First-principles data

(001)-oriented polar orthorhombic Hf<sub>0.5</sub>Zr<sub>0.5</sub>O<sub>2</sub> (space group Pca2_1) between short-circuited (110)-oriented tungsten electrodes, 8 cation planes thick, ordered alloy, bcc W strained to fit the film, single domain, polarization counted from cubic fluorite, with Si in place of all the outermost cations at its top interface, polarized toward the top interface / LDA on r²SCAN+rVV10 geometries (remark: the same calculation in HSE06 missed its lab check) / electron Schottky barrier height with polarization pointing away from the interface 1.24 eV / electron injection barrier at the electrode to which the polarization points 0.96 eV / hole barrier height for polarization directed away from the interface 2.76 eV / hole SBH at the interface on the head side of the polarization vector 3.04 eV
short-circuited Rh/o-Hf<sub>0.5</sub>Zr<sub>0.5</sub>O<sub>2</sub>/Rh heterostructure (polar Pca2_1 phase, all layers (111)-oriented), 6-cation-plane slab with ordered cations, fcc Rh epitaxially strained to the slab, atomically abrupt contacts, no domain walls, zero of polarization at cubic fluorite / PBEsol with a finer k-mesh on r²SCAN+rVV10 geometries (remark: the same calculation in HSE06 missed its lab check) / electron Schottky barrier height with polarization pointing away from the interface 1.79 eV / electron injection barrier at the electrode to which the polarization points 1.88 eV / hole barrier height for polarization directed away from the interface 2.23 eV / hole SBH at the interface on the head side of the polarization vector 2.14 eV
short-circuited Al/o-Hf<sub>0.5</sub>Zr<sub>0.5</sub>O<sub>2</sub>/Al heterostructure (polar Pca2_1 phase, all layers (111)-oriented), 6-cation-plane slab with ordered cations, fcc Al epitaxially strained to the slab, atomically abrupt contacts, no domain walls, zero of polarization at cubic fluorite / PBEsol on r²SCAN+rVV10 geometries (remark: the same calculation in HSE06 missed its lab check) / electron Schottky barrier height with polarization pointing away from the interface 0.80 eV / electron injection barrier at the electrode to which the polarization points 0.88 eV / hole barrier height for polarization directed away from the interface 3.22 eV / hole SBH at the interface on the head side of the polarization vector 3.14 eV
zero-bias junction of FE ZrO<sub>2</sub>(001) (Pca2_1) with Ta-terminated TaN(111) on both sides, thickness: 8 cation planes, electrodes: TaN (B1) strained to the film, model: abrupt single-domain, P reference: cubic fluorite / r²SCAN+rVV10 (remark: the same calculation in HSE06 missed its lab check; an electrode reconstructed) / electron Schottky barrier height with polarization pointing away from the interface 0.89 eV / electron injection barrier at the electrode to which the polarization points 1.47 eV / hole barrier height for polarization directed away from the interface 3.53 eV / hole SBH at the interface on the head side of the polarization vector 2.96 eV
wurtzite GaN(0001) capacitor with N-terminated MoN(0001) electrodes under short-circuit boundary conditions, 8 cation layers, NiAs-type MoN pseudomorphic to the film, single ferroelectric domain, abrupt junctions / PBEsol with a finer k-mesh on r²SCAN+rVV10 geometries (remark: the same calculation in HSE06 missed its lab check; an electrode reconstructed; carriers spilled into the film in r2SCAN+rVV10, so barriers and fields reflect a pinned band edge, not the interface; in GaN, electron barriers came out too high and hole barriers too low) / electron Schottky barrier height with polarization pointing away from the interface -0.84 eV / electron injection barrier at the electrode to which the polarization points 1.32 eV / hole barrier height for polarization directed away from the interface 2.69 eV / hole SBH at the interface on the head side of the polarization vector 0.54 eV
ferroelectric orthorhombic (Pca2_1) ZrO<sub>2</sub>(111) sandwiched between short-circuited Si-terminated NiSi<sub>2</sub>(111) electrodes, film thickness 6 cation planes, fluorite-structured NiSi<sub>2</sub> strained in-plane to match the film, atomically sharp interfaces, single-domain state, P measured from cubic fluorite / PBEsol on r²SCAN+rVV10 geometries (remark: the same calculation in HSE06 missed its lab check; the electrode is strained by up to 5.6%) / electron Schottky barrier height with polarization pointing away from the interface 0.67 eV / electron injection barrier at the electrode to which the polarization points 1.02 eV / hole barrier height for polarization directed away from the interface 3.17 eV / hole SBH at the interface on the head side of the polarization vector 2.82 eV
tetragonal-phase (P4mm) PbZr<sub>0.5</sub>Ti<sub>0.5</sub>O<sub>3</sub>(001) with SrO-terminated SrMoO<sub>3</sub>(001) top and bottom contacts shorted together, 17 cation planes thick, ending in (Zr,Ti)O2, ordered alloy, cubic perovskite SrMoO3 strained to fit the film, abrupt single-domain model / RPBE on r²SCAN+rVV10 geometries (remark: the same calculation in HSE06 missed its lab check; carriers spilled into the film in r2SCAN+rVV10, so barriers and fields reflect a pinned band edge, not the interface) / electron Schottky barrier height with polarization pointing away from the interface 1.14 eV / electron injection barrier at the electrode to which the polarization points -0.49 eV / hole barrier height for polarization directed away from the interface 1.37 eV / hole SBH at the interface on the head side of the polarization vector 3.01 eV
a shorted capacitor of wurtzite Al0.67Sc0.33N (0001) on Pt(111) and under Al(111), 8 cation planes thick, ordered alloy with zigzag chains of the rarer cation, fcc Pt and fcc Al strained to fit the film, abrupt single-domain model, polarized toward the top interface / r²SCAN+rVV10 (remark: the same calculation in HSE06 missed its lab check) / electron Schottky barrier height with polarization pointing away from the interface 1.73 eV / electron injection barrier at the electrode to which the polarization points 1.02 eV / hole barrier height for polarization directed away from the interface 1.37 eV / hole SBH at the interface on the head side of the polarization vector 2.09 eV
tetragonal-phase (P4mm) PbTiO<sub>3</sub>(001) with SrO-terminated SrRuO<sub>3</sub>(001) top and bottom contacts shorted together, 9 cation planes thick, ending in TiO2, cubic perovskite SrRuO3 strained to fit the film, abrupt single-domain model, polarity named as it started / LDA on r²SCAN+rVV10 geometries (remark: the same calculation in HSE06 missed its lab check; the film is so thin that its interfaces distort its middle; the film lost most of its polarization as it relaxed; sensitive to spin) / electron Schottky barrier height with polarization pointing away from the interface 0.47 eV / electron injection barrier at the electrode to which the polarization points 0.44 eV / hole barrier height for polarization directed away from the interface 0.95 eV / hole SBH at the interface on the head side of the polarization vector 0.98 eV
wurtzite-type AlN(0001) layer contacted on both sides by grounded NiSi<sub>2</sub>(110) electrodes, film thickness 8 cation planes, fluorite NiSi<sub>2</sub> electrodes strained to the film, sharp interfaces, single domain / LDA on r²SCAN+rVV10 geometries (remark: the same calculation in HSE06 missed its lab check; an electrode reconstructed) / electron Schottky barrier height with polarization pointing away from the interface 1.55 eV / electron injection barrier at the electrode to which the polarization points 2.12 eV / hole barrier height for polarization directed away from the interface 2.79 eV / hole SBH at the interface on the head side of the polarization vector 2.22 eV
a shorted capacitor of monoclinic (P21/c) ZrO2 (001) between W(110) electrodes, 8 cation planes thick, clamped to the polar phase's lattice, twofold axis a along the polar phase's long axis, bcc W strained to fit the film, abrupt single-domain model / TASK on r²SCAN+rVV10 geometries (remark: the same calculation in HSE06 missed its lab check) / interfacial E<sub>C</sub> − E<sub>F</sub> (top and bottom average) 1.23 eV / two-interface average hole barrier Φ<sub>h</sub> 3.73 eV
a shorted capacitor of polar (Pca21) Hf0.5Zr0.5O2 (111) between Ru(0001) electrodes, 6 cation planes thick, ordered alloy, hcp Ru strained to fit the film, abrupt single-domain model, polarization counted from cubic fluorite, with 1/2 H added for each outermost cation at its top interface, polarized away from the top interface / r²SCAN+rVV10 (remark: the same calculation in HSE06 missed its lab check) / electron Schottky barrier height with polarization pointing away from the interface 1.89 eV / electron injection barrier at the electrode to which the polarization points 2.03 eV / hole barrier height for polarization directed away from the interface 2.68 eV / hole SBH at the interface on the head side of the polarization vector 2.55 eV